Relaxed structures from a DFT study of Ga on Ge's site next to N on Ge's site in Ge (Fd-3m)

They can include metastable forms and reference structures, such as a clean host or a free molecule. Learned potentials proposed many of the starting structures, and made any amorphous part.

A periodic cell (GaGe254N, charge -1, net moment 1 μB), relaxed in r2SCAN:
256
Lattice="-11.3521 11.3521 11.3521 11.3521 -11.3521 11.3521 11.3521 11.3521 -11.3521" pbc="T T T"
Ge 12.761 9.94 -9.926
Ge 9.883 12.778 -9.884
Ge 8.504 8.528 -8.505
Ge 11.337 11.36 -8.505
Ge 8.443 14.202 -8.444
Ge 7.088 7.103 -7.088
Ge 12.751 7.114 -7.092
Ge 9.878 9.986 -7.085
Ge 6.899 12.971 -6.9
Ge 8.512 5.679 -5.675
Ge 14.18 5.686 -5.677
Ge 5.675 8.533 -5.675
Ge 11.321 8.544 -5.674
Ge 8.433 11.418 -5.652
N 5.71 14.226 -5.711
Ga 4.473 12.989 -4.474
Ge 6.899 15.414 -4.457
Ge 7.098 4.259 -4.252
Ge 12.773 4.255 -4.256
Ge 4.259 7.106 -4.26
Ge 9.938 7.092 -4.253
Ge 12.768 9.933 -4.254
Ge 9.925 12.767 -4.252
Ge 4.251 18.441 -4.252
Ge 7.094 9.935 -4.23
Ge 5.678 11.448 -2.934
Ge 2.933 14.193 -2.934
Ge 8.433 14.167 -2.903
Ge 5.651 16.948 -2.903
Ge 2.828 2.84 -2.828
Ge 8.523 2.84 -2.829
Ge 14.191 2.836 -2.836
Ge 5.676 5.682 -2.84
Ge 11.359 5.672 -2.834
Ge 2.848 8.542 -2.848
Ge 8.521 8.507 -2.839
Ge 14.19 8.511 -2.833
Ge 11.35 11.35 -2.835
Ge 2.834 19.865 -2.835
Ge 4.284 9.996 -1.481
Ge 1.481 12.799 -1.481
Ge 1.4 1.422 -1.401
Ge 12.77 1.416 -1.417
Ge 18.443 1.423 -1.415
Ge 4.256 4.261 -1.42
Ge 9.951 4.255 -1.4
Ge 15.612 4.254 -1.415
Ge 1.43 7.112 -1.43
Ge 7.098 7.098 -1.418
Ge 12.777 7.089 -1.409
Ge 9.933 9.929 -1.414
Ge 7.094 12.744 -1.42
Ge 4.229 15.609 -1.42
Ge 1.414 18.449 -1.414
Ge 2.833 0.001 0.004
Ge 14.186 -0.003 0.001
Ge 19.856 0.007 0.015
Ge -0.03 2.841 0.029
Ge 5.675 2.84 -0.001
Ge 11.381 2.836 0.031
Ge 17.026 2.837 0.01
Ge 2.838 5.685 -0.005
Ge 8.517 5.676 0.003
Ge 14.196 5.667 0.015
Ge 0.005 8.52 -0.006
Ge 5.673 8.547 -0.033
Ge 11.355 8.511 0.004
Ge 2.848 11.363 -0.028
Ge 8.521 11.354 0.008
Ge 0.032 14.188 -0.033
Ge 5.675 14.19 -0.019
Ge 2.838 17.037 0.008
Ge -0.004 19.87 0.004
Ge 4.256 1.419 1.419
Ge 9.928 1.415 1.414
Ge 15.603 1.414 1.426
Ge 1.418 4.262 1.417
Ge 7.096 4.257 1.42
Ge -1.415 7.1 1.414
Ge 4.262 7.115 1.399
Ge 9.942 7.089 1.426
Ge 1.43 9.945 1.402
Ge 7.098 9.932 1.416
Ge 12.777 9.924 1.426
Ge -1.4 12.777 1.399
Ge 4.259 12.774 1.408
Ge 1.417 15.613 1.416
Ge 7.088 15.603 1.411
Ge -1.427 18.457 1.426
Ge 18.437 -1.366 1.473
Ge 12.823 4.248 1.473
Ge 15.615 7.046 1.468
Ge 2.833 -2.83 2.842
Ge 5.677 -0.009 2.829
Ge 11.344 0.002 2.83
Ge 2.836 2.84 2.838
Ge 8.516 2.838 2.839
Ge 0 5.679 2.835
Ge 5.674 5.687 2.828
Ge 11.365 5.667 2.847
Ge -2.836 8.516 2.835
Ge 2.838 8.52 2.83
Ge 8.517 8.511 2.838
Ge 14.197 8.5 2.847
Ge 0.005 11.353 2.83
Ge 5.675 11.354 2.833
Ge -2.829 14.189 2.828
Ge 2.839 14.191 2.833
Ge -0.004 17.032 2.838
Ge 17.003 0.066 2.918
Ge 14.255 2.814 2.918
Ge 17.039 5.606 2.908
Ge 12.769 -4.254 4.254
Ge 4.255 -1.416 4.259
Ge 9.935 -1.42 4.254
Ge 15.581 -1.417 4.257
Ge 1.414 1.423 4.26
Ge 7.096 1.415 4.254
Ge 12.772 1.392 4.257
Ge -1.423 4.262 4.252
Ge 4.258 4.261 4.253
Ge 9.94 4.251 4.264
Ge 12.823 7.041 4.267
Ge -4.253 7.092 4.252
Ge 1.418 7.097 4.252
Ge 7.096 7.094 4.257
Ge -1.418 9.933 4.253
Ge 4.256 9.934 4.253
Ge 9.951 9.914 4.26
Ge -4.254 12.773 4.253
Ge 1.419 12.772 4.253
Ge 7.098 12.767 4.255
Ge -1.421 15.611 4.257
Ge 4.252 15.613 4.255
Ge 15.808 4.062 4.453
Ge 8.524 -5.665 5.677
Ge 14.191 -5.67 5.676
Ge 5.677 -2.837 5.677
Ge 11.384 -2.805 5.678
Ge 2.836 0.002 5.679
Ge 8.519 0.002 5.676
Ge 14.285 0.096 5.673
Ge -0.011 2.837 5.677
Ge 5.677 2.838 5.676
Ge 11.37 2.838 5.677
Ge -2.909 5.606 5.665
Ge 14.255 5.596 5.7
Ge 2.836 5.676 5.674
Ge 8.516 5.675 5.677
Ge -5.678 8.504 5.677
Ge -0.03 8.485 5.673
Ge 5.675 8.515 5.675
Ge 11.381 8.484 5.678
Ge 2.828 11.343 5.675
Ge 8.523 11.343 5.675
Ge -2.839 11.351 5.674
Ge -5.677 14.192 5.676
Ge 0 14.19 5.675
Ge 5.675 14.191 5.675
Ge 7.098 -7.091 7.094
Ge 12.771 -7.091 7.095
Ge 4.256 -4.257 7.096
Ge 9.952 -4.237 7.09
Ge 7.098 -1.418 7.095
Ge 12.833 -1.356 7.067
Ge 4.258 1.415 7.099
Ge 9.943 1.422 7.092
Ge 1.414 4.254 7.091
Ge 7.096 4.261 7.1
Ge 12.772 4.257 7.122
Ge -1.469 7.046 7.089
Ge 4.256 7.095 7.095
Ge 9.928 7.101 7.099
Ge -4.261 9.929 7.091
Ge 1.4 9.915 7.092
Ge 7.092 9.936 7.096
Ge 12.77 9.931 7.098
Ge -7.1 12.773 7.099
Ge -1.42 12.771 7.095
Ge 4.252 12.767 7.094
Ge 8.513 -8.512 8.516
Ge 5.677 -5.676 8.516
Ge 11.357 -5.667 8.514
Ge 8.522 -2.832 8.514
Ge 5.677 -0.009 8.524
Ge 11.379 0.011 8.504
Ge 2.836 2.836 8.512
Ge 8.519 2.839 8.512
Ge -0.015 5.667 8.507
Ge 5.677 5.686 8.523
Ge 11.344 5.684 8.513
Ge -2.848 8.5 8.507
Ge 2.833 8.511 8.514
Ge 8.509 8.522 8.518
Ge -0.004 11.348 8.514
Ge -5.679 11.351 8.512
Ge 5.673 11.354 8.516
Ge 11.348 11.353 8.519
Ge 9.934 -7.09 9.933
Ge 7.099 -4.255 9.933
Ge 9.949 -1.407 9.922
Ge 1.416 1.416 9.933
Ge 7.098 1.42 9.932
Ge -1.474 4.248 9.881
Ge 4.256 4.255 9.931
Ge 9.935 4.261 9.935
Ge -4.267 7.041 9.881
Ge 1.408 7.089 9.927
Ge -7.099 9.931 9.933
Ge -1.427 9.924 9.927
Ge 4.253 9.933 9.936
Ge 9.926 9.94 9.943
Ge -4.26 12.771 9.93
Ge 4.259 -1.437 9.951
Ge 7.091 7.114 9.952
Ge 8.522 0.001 11.347
Ge -0.031 2.836 11.323
Ge -2.848 5.667 11.339
Ge 2.833 5.672 11.345
Ge -5.679 8.484 11.323
Ge -0.004 8.511 11.348
Ge -2.843 11.348 11.345
Ge 8.516 -5.673 11.351
Ge 5.678 -2.867 11.381
Ge 2.838 -0.004 11.356
Ge 5.677 2.838 11.352
Ge 8.513 5.68 11.355
Ge 5.673 8.544 11.383
Ge 7.099 -7.09 12.774
Ge 7.099 -1.419 12.769
Ge -1.414 1.415 12.775
Ge 4.256 1.419 12.771
Ge 1.399 4.255 12.752
Ge 7.094 4.259 12.772
Ge -7.1 7.101 12.775
Ge -1.427 7.089 12.762
Ge 4.252 7.092 12.766
Ge -4.261 9.914 12.752
Ge 1.414 9.929 12.77
Ge 0.006 -0.004 14.195
Ge 5.677 -0.001 14.19
Ge -2.84 2.838 14.188
Ge 2.828 2.84 14.181
Ge -5.677 5.675 14.188
Ge -0.004 5.676 14.186
Ge 5.675 5.679 14.191
Ge -2.839 8.511 14.186
Ge 2.838 8.507 14.182
Ge 4.26 -1.423 15.612
Ge 1.421 1.419 15.611
Ge -1.421 4.257 15.607
Ge 4.252 4.259 15.606
Ge -4.258 7.094 15.607
Ge 2.839 -0.001 17.031
Ge 0 2.84 17.029
Ge -1.42 1.419 18.448

A periodic cell (GaGe254N, charge -2), relaxed in r2SCAN:
256
Lattice="-11.3521 11.3521 11.3521 11.3521 -11.3521 11.3521 11.3521 11.3521 -11.3521" pbc="T T T"
Ge 12.766 9.925 -9.924
Ge 14.184 8.496 -8.497
Ge 11.34 11.351 -8.517
Ge 7.096 7.099 -7.098
Ge 12.773 7.062 -7.062
Ge 9.921 9.926 -7.102
Ge 8.513 5.676 -5.676
Ge 11.346 8.511 -5.676
Ge 8.466 11.358 -5.725
Ge 14.187 5.624 -5.623
Ge 18.448 4.254 -4.253
Ge 9.94 7.082 -4.253
Ge 15.611 7.091 -4.258
Ge 7.094 9.931 -4.267
Ge 12.766 9.929 -4.256
Ge 9.904 12.767 -4.286
Ge 7.085 15.595 -4.276
Ge 12.792 4.163 -4.165
Ge 11.336 11.356 -2.853
Ge 8.526 2.832 -2.83
Ge 5.675 5.671 -2.839
Ge 11.359 5.657 -2.829
Ge 17.02 5.674 -2.839
Ge 8.515 8.512 -2.842
Ge 14.188 8.509 -2.837
Ge 5.675 11.354 -2.846
Ge 2.841 14.183 -2.842
Ge 5.674 17.019 -2.846
Ge 14.211 2.71 -2.693
Ge 7.096 1.416 -1.418
Ge 15.63 4.244 -1.41
Ge 4.252 4.257 -1.42
Ge 9.931 4.257 -1.407
Ge 7.091 7.097 -1.42
Ge 12.776 7.083 -1.413
Ge 4.258 9.933 -1.422
Ge 9.931 9.934 -1.422
Ge 1.425 12.762 -1.421
Ge 7.096 12.776 -1.424
Ge 4.256 15.606 -1.42
Ge 1.416 18.449 -1.412
Ge 12.844 1.283 -1.075
Ge 8.518 0.008 0.008
Ge 16.888 2.691 -0.003
Ge 5.671 2.835 -0.003
Ge 11.334 2.86 0.046
Ge 2.831 5.677 0
Ge 8.508 5.68 0.002
Ge 14.182 5.652 0.007
Ge 5.673 8.516 0.001
Ge 11.353 8.513 -0.006
Ge 2.842 11.347 0.003
Ge 8.512 11.356 -0.002
Ge 0.01 14.178 0.001
Ge 5.689 14.203 0.002
Ge 2.837 17.025 0.003
N 13.638 0.427 0.428
Ge 12.844 -1.076 1.283
Ga 15.248 1.25 1.251
Ge 7.096 -1.418 1.417
Ge 4.252 1.413 1.414
Ge 9.905 1.448 1.448
Ge 21.266 1.408 1.409
Ge 18.359 4.161 1.379
Ge 1.41 4.255 1.418
Ge 7.08 4.264 1.417
Ge 4.247 7.1 1.421
Ge 9.921 7.109 1.418
Ge 15.606 7.079 1.415
Ge 1.411 9.926 1.422
Ge 7.088 9.942 1.421
Ge -1.418 12.769 1.425
Ge 4.263 12.776 1.422
Ge 1.422 15.601 1.426
Ge -1.419 18.438 1.426
Ge 4.256 18.442 1.425
Ge 12.75 4.273 1.467
Ge 14.211 -2.693 2.711
Ge 16.888 -0.004 2.692
Ge 8.526 -2.83 2.833
Ge 5.671 -0.004 2.835
Ge 2.833 2.832 2.832
Ge 14.179 2.814 2.814
Ge 19.831 2.821 2.822
Ge 17.018 5.642 2.826
Ge -0.012 5.671 2.841
Ge 5.666 5.678 2.836
Ge 11.333 5.702 2.847
Ge -2.838 8.507 2.846
Ge 2.832 8.516 2.847
Ge 8.509 8.524 2.835
Ge 0.001 11.35 2.848
Ge 5.673 11.356 2.847
Ge -2.836 14.192 2.846
Ge 2.84 14.184 2.849
Ge 0.002 17.018 2.847
Ge 5.676 17.024 2.847
Ge 11.334 0.046 2.861
Ge 8.484 2.854 2.855
Ge 12.792 -4.165 4.164
Ge 15.63 -1.41 4.245
Ge 18.359 1.378 4.161
Ge -1.443 4.243 4.243
Ge 15.578 4.24 4.241
Ge 7.093 7.096 4.25
Ge 9.944 9.938 4.246
Ge 4.252 -1.421 4.258
Ge 9.931 -1.407 4.257
Ge 1.41 1.417 4.255
Ge 7.08 1.417 4.265
Ge 12.75 1.466 4.273
Ge 4.249 4.251 4.251
Ge 9.924 4.265 4.266
Ge 1.412 7.092 4.264
Ge 12.771 7.102 4.262
Ge -1.411 9.926 4.272
Ge 4.255 9.934 4.271
Ge -4.234 12.769 4.282
Ge 1.428 12.759 4.274
Ge 7.097 12.775 4.266
Ge -1.41 15.599 4.276
Ge 4.262 15.596 4.275
Ge 14.187 -5.623 5.625
Ge 17.018 2.826 5.642
Ge 8.513 -5.677 5.676
Ge 5.675 -2.839 5.671
Ge 11.359 -2.83 5.658
Ge 17.02 -2.84 5.674
Ge 2.831 0 5.677
Ge 8.508 0.002 5.681
Ge 14.183 0.007 5.652
Ge -0.012 2.841 5.671
Ge 5.666 2.836 5.679
Ge 11.333 2.847 5.703
Ge -2.842 5.673 5.673
Ge 2.843 5.672 5.672
Ge 8.508 5.68 5.68
Ge 14.19 5.672 5.672
Ge 0.015 8.522 5.701
Ge 5.686 8.506 5.674
Ge 11.356 8.519 5.675
Ge 2.843 11.349 5.707
Ge 8.528 11.347 5.664
Ge -2.8 11.352 5.718
Ge 0.013 14.176 5.702
Ge 5.667 14.173 5.704
Ge 12.773 -7.062 7.062
Ge 9.94 -4.253 7.083
Ge 15.611 -4.258 7.091
Ge 7.091 -1.421 7.098
Ge 12.776 -1.413 7.083
Ge 4.247 1.42 7.1
Ge 9.921 1.418 7.11
Ge 15.606 1.415 7.08
Ge 7.093 4.249 7.096
Ge 1.412 4.264 7.092
Ge 12.771 4.261 7.102
Ge -1.421 7.094 7.094
Ge 4.261 7.09 7.091
Ge 9.942 7.094 7.095
Ge 15.605 7.093 7.094
Ge -4.26 9.928 7.091
Ge 1.461 9.904 7.143
Ge 7.113 9.928 7.08
Ge 4.287 12.726 7.147
Ge -4.249 15.602 7.098
Ge -1.349 12.752 7.169
Ge 14.184 -8.497 8.496
Ge 11.346 -5.677 8.511
Ge 8.515 -2.842 8.512
Ge 14.188 -2.837 8.509
Ge 5.673 0.001 8.517
Ge 11.353 -0.006 8.513
Ge -2.838 2.846 8.508
Ge 2.832 2.846 8.516
Ge 8.509 2.835 8.524
Ge 0.015 5.701 8.523
Ge 5.686 5.674 8.507
Ge 11.356 5.674 8.52
Ge -2.848 8.51 8.51
Ge 8.522 8.504 8.504
Ge 14.187 8.513 8.514
Ge 5.676 11.251 8.541
Ge -5.678 11.352 8.511
Ge 11.345 11.355 8.514
Ge 8.504 14.173 8.517
Ge 2.957 8.554 8.554
Ge 0.094 11.329 8.627
Ge 12.766 -9.924 9.925
Ge 9.921 -7.102 9.927
Ge 7.094 -4.267 9.931
Ge 12.766 -4.256 9.929
Ge 4.258 -1.423 9.934
Ge 9.931 -1.422 9.934
Ge 1.411 1.421 9.927
Ge 7.088 1.42 9.942
Ge 9.944 4.245 9.939
Ge -1.411 4.271 9.926
Ge 4.255 4.27 9.934
Ge -4.26 7.09 9.929
Ge 1.461 7.142 9.905
Ge 7.113 7.08 9.928
Ge -7.098 9.932 9.932
Ge -1.433 9.928 9.928
Ge 9.92 9.936 9.936
Ge 7.062 12.754 9.907
Ge 4.145 10.091 10.091
Ge 2.842 0.002 11.347
Ge 2.843 5.707 11.349
Ge 8.528 5.664 11.347
Ge 5.676 8.54 11.252
Ge 0.094 8.627 11.329
Ge -8.521 11.348 11.349
Ge 8.482 11.347 11.347
Ge 11.34 -8.517 11.352
Ge 8.466 -5.725 11.358
Ge 11.336 -2.853 11.356
Ge 5.675 -2.846 11.354
Ge 8.512 -0.002 11.357
Ge 0.001 2.848 11.35
Ge 5.673 2.846 11.356
Ge -2.8 5.718 11.353
Ge -5.678 8.511 11.352
Ge 11.345 8.514 11.355
Ge 4.287 7.147 12.726
Ge 9.904 -4.286 12.767
Ge 1.425 -1.421 12.762
Ge 7.096 -1.425 12.776
Ge -1.418 1.425 12.769
Ge 4.263 1.422 12.777
Ge -4.234 4.282 12.77
Ge 1.428 4.273 12.76
Ge 7.097 4.266 12.776
Ge -1.349 7.168 12.753
Ge 7.062 9.906 12.754
Ge 2.841 -2.843 14.184
Ge 0.01 0.001 14.179
Ge 5.689 0.001 14.203
Ge -2.836 2.845 14.193
Ge 2.84 2.849 14.185
Ge 0.013 5.702 14.176
Ge 5.667 5.704 14.173
Ge 8.504 8.516 14.173
Ge 7.085 -4.277 15.595
Ge 4.256 -1.421 15.607
Ge 1.422 1.426 15.602
Ge -1.41 4.276 15.599
Ge 4.262 4.275 15.596
Ge -4.249 7.098 15.602
Ge 5.674 -2.846 17.02
Ge 2.837 0.003 17.025
Ge 0.002 2.846 17.019
Ge 5.676 2.846 17.024
Ge 1.416 -1.413 18.45
Ge -1.419 1.426 18.438
Ge 4.256 1.425 18.443
